Simulation summary

Crystal & Space group & System & Method & Remark & Lattice thermal conductivity at 200 K [W/(m K)] & Lattice thermal conductivity at 400 K [W/(m K)] & Lattice thermal conductivity at 600 K [W/(m K)] \\
\hline
4H-silicon carbide & #186 & zinc atom occupying a silicon lattice site (Zn$_{Si}$), polytype 4H, site Si_h, q = -1, unpaired electrons: 1, N$_{def}$ = 1E20 cm^-3, carrier scattering excluded, direction-averaged & r²SCAN + T-matrix and Boltzmann transport & this method missed its lab check on dopants that give free carriers; the defect's scattering is probably a little low; leaves out scattering by the defect's spin or reorientation; rough, as its electronic state depends on the k-points & 305 & 132 & 90.1 \\